Compound & Space group & Case & observed & Method & Remark & E$_{vac}$ − E$_F$ [eV] \\
\hline
ZnRhSr (100) & #129 & 9.0 Å film & - & HSE03 & - & 2.96 \\
YMg$_2$Sr (110) & #123 & 11.1 Å film & - & PBEsol & - & 3.29 \\
RhCaAsF (100) & #129 & 10.0 Å film & - & PBEsol & - & 3.75 \\
molybdenum diarsenide (110) & #12 & 12.1 Å film & - & r²SCAN & - & 4.79 \\
Pd$_2$Te$_3$ (11$\bar{2}$0) & #148 & 10.6 Å film & - & r2SCAN+D3(BJ)+SOC & - & 5.00 \\
Ga$_2$PtZr$_2$ (100) & #127 & 9.7 Å film & - & HSE06 & - & 3.46 \\
PdNb & - & film, in (101) orientation,, about 9 Å thick ({111} on the underlying cubic axes), with Mn for the outermost Nb & - & PBEsol & - & 4.32 \\
CoIr$_2$Sc$_3$ (010) & #65 & 13.4 Å film & - & HSE06 & doubtful & 3.91 \\
V$_2$Te$_3$ & #12 & two-dimensional structure, 2 layers & - & r2SCAN+D3(BJ)+SOC & - & 4.68 \\
Al$_2$Zn$_2$Au$_5$ (001) & #12 & 15.5 Å film & - & HSE12s & - & 4.46 \\
ordered Hf$_{1.5}$Ti$_{0.5}$Pd (110) & #99 & 6.8 Å film & - & PBEsol & - & 4.00 \\
4H-Ag & P63/mmc & (10-11) surface, 11.4 Å film & Ag (Fm-3m): work function = 4.6 eV & PBEsol & - & 4.50 \\